Computed values

| compound | case | functional | remark | IR intensity per cell with the field normal to the surface [km/mol] |
|---|---|---|---|---|
| α-cristobalite SiO₂(101) surface with 4.9 single silanol groups per nm² | band of the bend of OH bonded to Si (mixed with the Si-O stretch of OH bonded to Si; motion of the slab's own bonds; the higher in wavenumber of 2 such; one mode per cell) at the reacting site before the step O-MoOCl3* + H2O → O-MoOCl2(OH)* + HCl (earlier: MoOCl4 binds at O-H and loses Cl as HCl), A_cell = 1.6 nm² | r2SCAN+rVV10 | not checked against measurements | 3.7 |